First-principles data

vdW-DF-C09 gives the (100) SrZnAsF surface (P4/nmm) (6.1 Å film) an ionisation energy of 3.4 eV.
GGA-PBEsol gives a neutral hafnium antisite on the zirconium site in Ca2HfZrSb4 (P2/m) (32-atom cell) a N(E) within ~0.4 eV of EF of 0.272 states/eV per atom.
HSE predicts that a (10-11)-oriented film of SrZn2 (about 14 Å thick, with Eu for the outermost Sr) has a work function φ of 2.8 eV.
DFT-LDA predicts that Cs4CdFeF8 (Cmmm) (remark: doubtful: it includes the strain energy of another functional's geometry) has a heat of formation of -2.6 eV atom⁻¹.